Simulation summary

Compound & Space group & Case & Method & Remark & Defect formation energy [eV] \\
\hline
MoSi2C3 & P3m1 & neutral Cu interstitial, 24-atom cell, from the pure elements & PET-OMat-S (machine-learned potential) & - & 2.80 \\
ScGe2SbTe5 & P3m1 & neutral Te vacancy (VTe) (next to 3 Sb), 36-site supercell, all Δμ = 0 relative to the elemental phases & PET-OMat-S (machine-learned potential) & doubtful: it includes the strain energy of another functional's geometry & 1.32 \\
sinoite (Si2N2O) & - & neutral Si vacancy (VSi), 30-site supercell, all Δμ = 0 relative to the elemental phases & PBE+D3 & doubtful: it includes the strain energy of another functional's geometry & 12.65 \\
ε-HfH2 & - & neutral H vacancy (VH), supercell of 48 atoms, under hydrogen-rich conditions & PET-OMAD-S (machine-learned potential) & - & 0.86 \\